Calculated properties

When crystalline BAs (F-43m) containing 6.25 Te_As impurities per hundred As sites (2.3×10²¹ cm⁻³) (periodic dopants in charge state q = 0, undoped lattice parameters from r2SCAN, w/o SOC) is calculated with TASK on r²SCAN geometries (remark: not checked against measurements), the shift of the valence band edge on doping (aligned at the host's cores) is -0.101 eV, the spectral weight kept by the valence band edge is 99 %, the share of the valence band edge on Te is 4.5 %, the shift of the conduction band edge on doping (aligned at the host's cores) is -0.190 eV, the spectral weight kept by the conduction band edge is 99 % and the share of the conduction band edge on Te is 9.3 %.
When the band of the O-H stretch of weakly hydrogen-bonded OH bonded to two Zn (one mode per cell) at the reacting site after the step O-H* + SiH3(NiPr2) → O-SiH3* + HNiPr2 on amorphous InGaZnO4 with 6.9 OH/nm² (cell area 1.2 nm²) is calculated with r²SCAN+rVV10 (remark: not checked against measurements; one small patch, and a learned potential made the glass; the product may have lower forms), the infrared intensity (per cell, field normal to the surface) is 18 km/mol.
When an indium substitutional next to the fluorine interstitial in diamond-cubic Ge [Fd-3m] (charge-state-specific ground-state geometry) is calculated with HSE06, the relaxation volume (charge 0) is 26.2 Å³, the slope of the formation energy with tensile biaxial strain in the (001) plane (charge 0, minimum over orientations) is -157 meV/%, the slope of the formation energy with tensile biaxial strain in the (001) plane (charge 0, maximum over orientations) is -149 meV/%, the slope of the formation energy with tensile strain under uniaxial stress along [110] (charge 0, minimum over orientations) is -102 meV/% and the slope of the formation energy with tensile strain under uniaxial stress along [110] (charge 0, maximum over orientations) is -51 meV/%.
We ran HSE06 ΔSCF on r²SCAN+rVV10 geometries on a surface O atom (bonded to 2 Hf, and to Cl of the adsorbate; 0.1 Å above the adsorbate-free surface's top heavy atom) beside intact adsorbed Cl2 on HfO2(001) (monoclinic, clean surface) (adsorbate coverage of 0.95 per nm²) (remark: its lab check passed, but had no case like this; the surface is metastable, as it has a lower form; partly dissociated, with a bond stretched by over 18%; at best metastable, as a reacted form is lower; a bond of the surface opens) and found that its core-level O 1s binding energy (from the vacuum level of the adsorbate-free surface, calibrated to one measured line) is 536.78 eV and its core-level O 1s binding-energy shift (relative to the substrate's own line) is 0.74 eV.
When an O atom (bonded to 2 In and 2 Ga; 2.97 Å from the defect) at interstitial H (charge +1; as a hydroxyl; nearest metals Ga at 2.4 Å, Ga at 2.5 Å, Ga at 3.2 Å, Ga at 3.2 Å and In at 3.5 Å) in amorphous InGaZnO_x (In/Ga/Zn molar ratio 2/3/1) is calculated with r²SCAN (remark: such values missed their lab check; a learned potential made the glass; includes a lasting rearrangement of the glass), the quadrupole coupling C_Q of ¹⁷O is -3.43 MHz and the field-gradient asymmetry η is 0.80.
When amorphous W30Si45N25 (melt-quenched, atoms at rest) is calculated with r²SCAN + Kubo-Greenwood on PBEsol geometries (remark: this method missed its lab check on glasses; the true value may be far higher, owing to localization; glasses richer in Si come out far too low; quenched so fast that a real film may be bonded otherwise; not fully relaxed; a learned potential made the glass), the residual resistivity is 416 μΩ cm.
We ran r²SCAN on r²SCAN+rVV10 geometries on the reaction Si-O + H2S → Si-SH + H-O of one molecule with one Si-O bond in porous organosilicate glass (SiCOH) with a CH3:Si ratio of 2:3 (Si27C18O45H54 model) (attack on Si bonded to 3 O and 1 C, cleaving one 1.63 Å bond to O that bridges 2 Si at 144°, site chosen for low TS energy) (remark: barely checked against measurements; the glass is a bond-switching model; probably about 0.2 eV too low, to judge by coupled cluster on molecules) and found that its transition-state energy (relative to the free gas and the empty glass) is 1.67 eV and its activation barrier (from the molecule's lowest state beside the bond) is 1.68 eV.
We ran ωB97M-V/SMD//B3LYP-D4 on Ge–Si bond cleavage in GeH2(SiH3)-SiH3 (a cluster model of SiGe) by F⁻ in aqueous solution (direct mechanism with no adduct intermediate, 6 additional explicit waters, etchant concentration 1 mol/L) (remark: this method missed its lab check) and found that its electronic energy of the reactant complex relative to the separated reactants is -25.8 kJ/mol, its electronic energy of the first intermediate relative to the separated reactants (with the bond broken and a new group on the center) is 110.1 kJ/mol, its electronic energy of the second intermediate relative to the separated reactants (with the bond broken and a new group on the center) is 107.2 kJ/mol, its electronic energy of the third transition state relative to the separated reactants (H transfer) is 121.8 kJ/mol and its electronic energy of the product complex relative to the separated reactants is 0.4 kJ/mol.
When the reaction Cu(P(CH3)3)(acac)* → Cu(acac)* + P(CH3)3* on Al/Cu-terminated θ-CuAl2(101) (acac: acetylacetonate) is calculated with optB88-vdW//rev-vdW-DF2 (remark: the same calculation in rev-vdW-DF2 missed its lab check), the activation barrier from the adsorbed reactant is 0.26 eV and the energy of the transition state relative to the gas-phase reactant is -2.60 eV.
When Rh(100): cyclo[C(CH2O)CHCHCHCH]* → cyclo[C(CHO)CHCHCHCH]* + H* is calculated with harmonic transition-state theory on RPBE//rev-vdW-DF2, the log10 of the forward rate constant in s⁻¹ (200 °C) is 7.2, the log10 of the forward rate constant in s⁻¹ (300 °C) is 8.4, the log10 of the forward rate constant in s⁻¹ (400 °C) is 9.2 and the log10 of the backward rate constant in s⁻¹ (300 °C, per site at unit coverages) is 4.5.
When the etch step CH3F(g) → CH3 (on 3 Re) + F (on 3 Re) (CH3F breaking its C-F bond) on bare Re(0001) surface (1.05 nm² surface cell) is calculated with transition-state theory on r²SCAN+rVV10 (remark: not checked against measurements), the log10 of the rate of crossing the barrier in s⁻¹ (from the gas at 1 Torr, per free site, 25 °C) is -8.9, the log10 of the rate of crossing the barrier in s⁻¹ (from the gas at 1 Torr, per free site, 250 °C) is -3.4, the log10 of the rate of crossing the barrier in s⁻¹ (from the gas at 1 Torr, per free site, 600 °C) is -0.2, the log10 of the rate constant of crossing the barrier in s⁻¹ (from the adsorbed state, 25 °C) is -4.9, the log10 of the rate constant of crossing the barrier in s⁻¹ (from the adsorbed state, 250 °C) is 3.1 and the log10 of the rate constant of crossing the barrier in s⁻¹ (from the adsorbed state, 600 °C) is 7.5.
We ran r²SCAN+rVV10 on a tetragonal PbZr0.5Ti0.5O3(001) thin film (space group P4mm) with gold (001) top and bottom electrodes shorted together (film 17 cation planes thick, (Zr,Ti)O2 termination, ordered-alloy model, Au (fcc) strained to fit the film, abrupt monodomain interfaces) (remark: not checked against measurements) and found that its out-of-plane zero-field polarization of the structure in the film's middle is 75.6 μC/cm², its out-of-plane strain in the film's middle (relative to the bulk at the same in-plane lattice) is -0.9 % and its mean out-of-plane polar cation-anion offset in the bulk is 0.42 Å.
We ran harmonic transition-state theory on r²SCAN+rVV10//rev-vdW-DF2 on F loss from TaF5* to give TaF4* and F* on the Si-terminated (10-12) facet of TaSi2 already carrying 15.7 Si adatoms per nm² (surface cell area 1.53 nm²) (remark: the same calculation in rev-vdW-DF2 missed its lab check on clean surfaces' barriers; the surface itself rearranges; the layer rearranges into a lower form than its reference; the layer has a lower arrangement that the search missed; the layer is metastable) and found that its log10 of the backward rate constant in s⁻¹ (300 °C, per site at unit coverages) is 11.2.
We ran r²SCAN+rVV10 on TiO2 in the rutile structure with Ti partially replaced by Be and W (1 and 1, respectively, in 16 formula units) (most stable arrangement identified, P1 cell fully relaxed at 0 GPa) (remark: not checked against measurements; the rutile cell is partly reconstructed; the rutile cell can't hold a distortion that may lower it) and found that its largest displacement of O from its ideal site is 0.28 Å.
We ran DD-PBE0 on HSE06 geometries on Al on Ge's site next to N on O's site in α-quartz GeO2 [P3121] (charge 0, spin 1, about C1 symmetry, nucleus: Ge with 3 O at 1.73 Å and 1 N at 1.88 Å, 1.88 Å from the atom with the most spin) (remark: the isotropic part lacks core polarization) and found that its isotropic ⁷³Ge hyperfine coupling a is 14.8 MHz and its axial ⁷³Ge hyperfine coupling b (A∥ = a + 2b) is 0.55 MHz.
We ran r²SCAN+rVV10 on the band of the symmetric Zr-O stretch of OH bonded to Hf and two Zr (one mode per cell) at the reacting site after the step O-H* + HfCl4 → O-HfCl3* + HCl on hydroxylated monoclinic ZrO2(001) slab carrying 7.5 bridging OH groups per square nanometer (cell area 1.1 nm²) (remark: the product may have lower forms; less sure, as it couples to atoms that were held) and found that its share of the named motion in the band is 65 %.
When the band of the antisymmetric Mo-C stretch of C bonded to three Mo and O (mixed with the skeletal bend at C bonded to three Mo and O; one mode per cell) at the reacting site after the step W(CO)6 → W(CO)5* + CO* on bare Mo(110) surface (cell area 1.1 nm²) is calculated with PBEsol (remark: not checked against measurements; the product may have lower forms), the infrared intensity (per cell, field normal to the surface) is 0.1 km/mol.
When gaseous V(O)H2 (name: dihydridooxovanadium) is calculated with binary-encounter-Bethe (BEB) theory on G0W0 levels//ωB97X-D3(BJ) (remark: not checked against measurements), the total electron-impact ionization cross section at 10 eV is 0.00588 Å², the total electron-impact ionization cross section at 12 eV is 0.207 Å², the total electron-impact ionization cross section at 15 eV is 1.08 Å², the total electron-impact ionization cross section at 20 eV is 2.56 Å², the total electron-impact ionization cross section at 30 eV is 4.39 Å² and the total electron-impact ionization cross section at 50 eV is 5.87 Å².
When one iridium atom incorporated on the ruthenium sublattice of RuAl at 4.2 Å below the Al/Ru-terminated (110) face is calculated with rev-vdW-DF2 (remark: this method missed its lab check on pure metals), the substitution energy (Ir taken from solid Ir, Ru returned to solid Ru) is -0.86 eV.
We ran DD-r²SCAN + one-dimensional multiphonon theory with HSE06 coupling on a sulfur vacancy defect in 2H-WS2 [P63/mmc] (M_tot = 0 μ_B at q = 0, M_tot = 1 μ_B at q = -1) (remark: from an extrapolated curve; other routes probably dominate; such values missed their lab check badly, and real capture can be far faster) and found that its direct multiphonon capture cross-section at 300 K (electron capture at charge 0) is 6.4e-19 cm².
When (001)-oriented polar orthorhombic ZrO2 (space group Pca2_1) between short-circuited titanium-terminated TiB2(0001) electrodes (8-cation-layer monodomain film, abrupt interfaces, AlB2-type TiB2 electrodes strained to match, cubic fluorite as the polarization reference) is calculated with PBEsol with a finer k-mesh on r²SCAN+rVV10 geometries (remark: the same calculation in HSE06 missed its lab check; the film became distorted at an interface), the electron barrier (interface that the polarization points away from) is 0.66 eV, the electron barrier (interface that the polarization points toward) is 0.33 eV, the hole barrier (interface that the polarization points away from) is 3.18 eV and the hole barrier (interface that the polarization points toward) is 3.51 eV.
We ran ωB97M-V//ωB97X-D3(BJ) on the gas-phase dissociative electron attachment e⁻ + MoCl2(NCMe)2 → MoCl(NCMe)2⁻ + Cl (NCMe: acetonitrile) (remark: not checked against measurements) and found that its thermochemical threshold energy at 0 K is 1.81 eV.
We ran r²SCAN+rVV10 on the reaction ZnEt2 → ZnEt* + Et* (dissociative adsorption) on bare Pd(111) (1.05 nm² cell) (remark: this method missed its lab check on barriers; no saddle was found; r2SCAN+rVV10's magnetism here may be an artefact) and found that its activation barrier (from the start of the path) is 0.00 eV.
When a Si atom (bonded to 1 O at 1.63 Å, 2 N at 1.71 to 1.72 Å and 1 Si at 2.42 Å; 1.4 Å from the defect's centre; 1.0 Å into the amorphous Si4O5N2 from the interface) at an N vacancy (charge 0; spin moment 1 μB; 0.4 Å into the amorphous Si4O5N2 from the interface) in a stack of Si4O5N2 on Si(001) is calculated with r²SCAN ΔSCF on HSE06 geometries (remark: atoms' shifts narrowly missed their lab check; one small model of the interface; the mean of any spin-split line; the frozen core made Si's shifts 12% too large in test molecules; includes this model's interface dipole), the core-level Si 2p binding-energy shift (relative to the mean line inside the Si without the defect) is 2.13 eV.
When the gas-phase dissociative electron attachment e⁻ + PMe2(NEtMe) → PMe(NEtMe)⁻ + CH3 is calculated with CCSD(T)//ωB97X-D3(BJ) (remark: not checked against measurements), the thermochemical threshold energy at 0 K is 2.39 eV.
We ran harmonic transition-state theory on rev-vdW-DF2 on SiH3Cl(ads) → SiH3(ads) + Cl(ads) on acac-precovered (2.6 nm⁻²) Co/Si-terminated CoSi(100) (1.56 nm² cell, acac: acetylacetonate) (remark: this method missed its lab check on clean surfaces' barriers; the barrier may be too high, as the path starts above the reactants' lowest state) and found that its log10 of the forward rate constant in s⁻¹ (200 °C) is 5.3, its log10 of the forward rate constant in s⁻¹ (300 °C) is 6.6, its log10 of the forward rate constant in s⁻¹ (400 °C) is 7.5, its log10 of the backward rate constant in s⁻¹ (300 °C, per site at unit coverages) is 5.8 and its log10 of the reaction probability per collision from the gas (300 °C, if the layer doesn't block it) is -6.1.
When a Zn atom (bonded to 4 O at 1.87 to 1.98 Å) in amorphous gallium zinc oxide with an atomic Ga:Zn ratio of 1:1 (quenched structure 5, no defects) is calculated with r²SCAN (remark: such values missed their lab check; a learned potential made the glass), the quadrupole coupling C_Q of ⁶⁷Zn is 26.8 MHz and the field-gradient asymmetry η is 0.69.
We ran r²SCAN on Sn impurity at the coincidence interface of (110)-oriented Mo and (0001)-oriented Ru (replacing the most compressed Mo, coverage one solute atom per 1.05 nm², 15:16 matching of surface cells, rotation 24.7°, Ru strain 3% and 0.9%) (remark: not checked against measurements; an idealized interface, with no sites tried inside the Ru) and found that its segregation energy from a substitutional site in bulk Mo (negative if bound) is -0.30 eV.
We ran ωB97X-D3(BJ) on the transition state of the gas-phase protolysis Cu(iPr-amd) + (CH3)2NNH2 → Cu(CH3N(CH3)NH) + HiPr-amd (singlet path; HiPr-amd: N,N'-diisopropylacetamidine, iPr-amd: N,N'-diisopropylacetamidinate) and found that its magnitude of the imaginary frequency is 1344 cm-1 and its total Hirshfeld charge on the first reactant's atoms is 0.09 e.
We ran harmonic transition-state theory on RPBE//rev-vdW-DF2 on cleavage of SiF4* into SiF3* and F* on CsCl-structured RuSi(110) with Ru/Si termination and 3.1 preadsorbed Cl per nm² (surface cell area 0.97 nm²) (remark: DFT didn't follow the whole path) and found that its log10 of the backward rate constant in s⁻¹ (300 °C, per site at unit coverages) is 1.9 and its log10 of the reaction probability per collision from the gas (300 °C, if the layer doesn't block it) is -14.6.
We ran DD-PBE0 on HSE06 geometries on a cobalt atom occupying a hafnium lattice site in HfZrO4 [Pc] (polar orthorhombic phase, Hf and Zr in alternate (001) planes, charge -3, spin 1, about C1 symmetry, nucleus: Zr with 7 O at 1.97 to 2.29 Å, 3.15 Å from the atom with the most spin) (remark: hardly checked against measurements for such a metal; the isotropic part lacks core polarization) and found that its axial ⁹¹Zr hyperfine coupling b (A∥ = a + 2b) is 0.84 MHz.
When the aqueous conversion of [VO(C4H4O6)(OH)(H2O)2] (distorted octahedral, singlet, ligand bound by 1 alcohol O and 1 carboxyl O, protonated at alcohol O and carboxyl O) to [VO(C4H5O6)(OH)2] (tetrahedral, singlet, ligand bound by 1 alcohol O, protonated at alcohol O and carboxyl O ×2) (balanced by liquid water; ligand, in any protonation state: L-tartrate) is calculated with ωB97M-V/SMD//B3LYP-D4 with no outer waters (remark: not checked against measurements), the standard Gibbs energy change at 25 °C is -5.8 kJ/mol.